DFT results

We ran r2SCAN on La2FeN3 (space group Immm) and found that its Bader partial charge averaged over La sites is 1.84 e, its Bader partial charge averaged over Fe sites is 1.06 e and its Bader partial charge averaged over N sites is -1.58 e.
When lead bismuth oxyiodide (space group Cmcm) is calculated with r2SCAN, the Bader partial charge averaged over Pb sites is 1.32 e, the Bader partial charge averaged over Bi sites is 1.82 e, the Bader partial charge averaged over O sites is -1.24 e and the Bader partial charge averaged over I sites is -0.65 e.
We ran r2SCAN+rVV10 on ordered La2Br2.5Cl0.5 (space group C2/m) and found that its Bader partial charge averaged over La sites is 1.31 e, its Bader partial charge averaged over Br sites is -0.79 e and its Bader partial charge averaged over Cl sites is -1.28 e.
We ran r2SCAN on Na2B2S5 (space group Pnma) and found that its Bader partial charge averaged over Na sites is 0.88 e, its Bader partial charge averaged over B sites is 1.78 e and its Bader partial charge averaged over S sites is -1.06 e.
When HfPd6Cu (space group P4/mmm) is calculated with r2SCAN, the Bader partial charge averaged over Hf sites is 1.88 e, the Bader partial charge averaged over Pd sites is -0.36 e and the Bader partial charge averaged over Cu sites is 0.28 e.
When BaCaCuTe3 (space group Cmcm) is calculated with r2SCAN+rVV10, the Bader partial charge averaged over Ba sites is 1.40 e, the Bader partial charge averaged over Ca sites is 1.44 e, the Bader partial charge averaged over Cu sites is 0.19 e and the Bader partial charge averaged over Te sites is -1.01 e.
We ran r2SCAN+U on MgV2O4 (space group P1) and found that its Bader partial charge averaged over Mg sites is 1.75 e, its Bader partial charge averaged over V sites is 1.92 e and its Bader partial charge averaged over O sites is -1.40 e.
We ran r2SCAN on TiMn (space group Pm-3m) and found that its Bader partial charge averaged over Ti sites is 1.09 e and its Bader partial charge averaged over Mn sites is -1.09 e.
We ran r2SCAN+rVV10 on C20H18N4O4 (space group P-1) and found that its Bader partial charge averaged over C sites is 0.42 e, its Bader partial charge averaged over H sites is 0.08 e, its Bader partial charge averaged over O sites is -1.20 e and its Bader partial charge averaged over N sites is -1.27 e.
When PtCu3Zn4 (space group Pmma) is calculated with r2SCAN, the Bader partial charge averaged over Pt sites is -1.02 e, the Bader partial charge averaged over Cu sites is -0.07 e and the Bader partial charge averaged over Zn sites is 0.31 e.
When TiIr2Be (space group Fm-3m) is calculated with r2SCAN, the Bader partial charge averaged over Ti sites is 1.61 e, the Bader partial charge averaged over Ir sites is -1.60 e and the Bader partial charge averaged over Be sites is 1.59 e.
When Ti2NbMo (space group F-43m) is calculated with r2SCAN, the Bader partial charge averaged over Ti sites is 0.88 e, the Bader partial charge averaged over Nb sites is -0.18 e and the Bader partial charge averaged over Mo sites is -1.58 e.
When LaRhC2 (space group Cc) is calculated with r2SCAN, the Bader partial charge averaged over La sites is 1.75 e, the Bader partial charge averaged over Rh sites is -0.18 e and the Bader partial charge averaged over C sites is -0.78 e.
When La2Pt5Ge (space group Cm) is calculated with r2SCAN, the Bader partial charge averaged over La sites is 1.69 e, the Bader partial charge averaged over Pt sites is -0.77 e and the Bader partial charge averaged over Ge sites is 0.47 e.
We ran r2SCAN+rVV10 on tantalum ditelluride (space group R3m) and found that its Bader partial charge averaged over Ta sites is 1.30 e and its Bader partial charge averaged over Te sites is -0.65 e.
When Pd9PtAl2 (space group P4/mmm) is calculated with r2SCAN, the Bader partial charge averaged over Pd sites is -0.37 e, the Bader partial charge averaged over Pt sites is -0.25 e and the Bader partial charge averaged over Al sites is 1.80 e.
When RbC4O3SF9 (space group P2_1/c) is calculated with r2SCAN+rVV10, the Bader partial charge averaged over Rb sites is 0.92 e, the Bader partial charge averaged over C sites is 1.43 e, the Bader partial charge averaged over O sites is -1.40 e, the Bader partial charge averaged over S sites is 3.48 e and the Bader partial charge averaged over F sites is -0.66 e.
When Zr6Os7Ga16 (space group Fm-3m) is calculated with r2SCAN, the Bader partial charge averaged over Zr sites is 1.51 e, the Bader partial charge averaged over Os sites is -1.48 e and the Bader partial charge averaged over Ga sites is 0.08 e.
We ran r2SCAN+rVV10 on ErHCl (space group R-3m) and found that its Bader partial charge averaged over Er sites is 1.63 e, its Bader partial charge averaged over H sites is -0.87 e and its Bader partial charge averaged over Cl sites is -0.75 e.
We ran r2SCAN on Na5LuW4O16 (space group I4_1/a) and found that its Bader partial charge averaged over Na sites is 0.90 e, its Bader partial charge averaged over Lu sites is 2.31 e, its Bader partial charge averaged over W sites is 2.97 e and its Bader partial charge averaged over O sites is -1.17 e.
We ran r2SCAN+U on KFe(HPO3)2 (space group P6_3mc) and found that its Bader partial charge averaged over K sites is 0.90 e, its Bader partial charge averaged over Fe sites is 2.08 e, its Bader partial charge averaged over H sites is -0.58 e, its Bader partial charge averaged over P sites is 3.68 e and its Bader partial charge averaged over O sites is -1.53 e.
When CaSc2Cu4Si4 (space group Immm) is calculated with r2SCAN, the Bader partial charge averaged over Ca sites is 1.34 e, the Bader partial charge averaged over Sc sites is 1.57 e, the Bader partial charge averaged over Cu sites is -0.35 e and the Bader partial charge averaged over Si sites is -0.78 e.
When Cs3K3HgCl8 (space group R-3m) is calculated with r2SCAN+rVV10, the Bader partial charge averaged over Cs sites is 0.86 e, the Bader partial charge averaged over K sites is 0.86 e, the Bader partial charge averaged over Hg sites is 0.96 e and the Bader partial charge averaged over Cl sites is -0.76 e.
We ran r2SCAN on Tb4MgIr (space group F-43m) and found that its Bader partial charge averaged over Tb sites is 0.82 e and its Bader partial charge averaged over Ir sites is -2.58 e.
When Sc4Ir3Ag (space group R-3m) is calculated with r2SCAN, the Bader partial charge averaged over Sc sites is 1.61 e, the Bader partial charge averaged over Ir sites is -1.87 e and the Bader partial charge averaged over Ag sites is -0.83 e.
We ran r2SCAN on CrRh2Pt8 (space group C2/m) and found that its Bader partial charge averaged over Cr sites is 1.21 e, its Bader partial charge averaged over Rh sites is 0.25 e and its Bader partial charge averaged over Pt sites is -0.21 e.
When BiZnF6 (space group R-3) is calculated with r2SCAN, the Bader partial charge averaged over Bi sites is 2.57 e, the Bader partial charge averaged over Zn sites is 1.60 e and the Bader partial charge averaged over F sites is -0.70 e.
When Rb2PbSnBr6 (space group P2_1/c) is calculated with r2SCAN+rVV10, the Bader partial charge averaged over Rb sites is 0.86 e, the Bader partial charge averaged over Pb sites is 1.18 e, the Bader partial charge averaged over Sn sites is 1.21 e and the Bader partial charge averaged over Br sites is -0.68 e.
When NaInCl2F2 (space group P2/c) is calculated with r2SCAN, the Bader partial charge averaged over Na sites is 0.91 e, the Bader partial charge averaged over In sites is 1.94 e, the Bader partial charge averaged over Cl sites is -0.63 e and the Bader partial charge averaged over F sites is -0.80 e.
When SrCdBi2 (space group I4/mmm) is calculated with r2SCAN+rVV10, the Bader partial charge averaged over Sr sites is 1.38 e, the Bader partial charge averaged over Cd sites is 0.15 e and the Bader partial charge averaged over Bi sites is -0.76 e.
We ran r2SCAN on Y6Co2Al (space group Immm) and found that its Bader partial charge averaged over Co sites is -1.98 e and its Bader partial charge averaged over Al sites is -2.40 e.
We ran r2SCAN on Sr2RhPtN (space group P4/mmm) and found that its Bader partial charge averaged over Sr sites is 1.41 e, its Bader partial charge averaged over Rh sites is -0.10 e, its Bader partial charge averaged over Pt sites is -1.43 e and its Bader partial charge averaged over N sites is -1.30 e.